Calculated properties

Q: What does DFT-PBE give for TiNbCo4 intermetallic (space group Pmma) (+2.4% equibiaxial strain in (010), other strain components zero)?
A: The density of states within about 0.4 eV of the Fermi level is 1.540 states/eV per atom, the spin polarisation near the Fermi level is -13.93 % and the largest spin moment on one atom is 0.538 μB.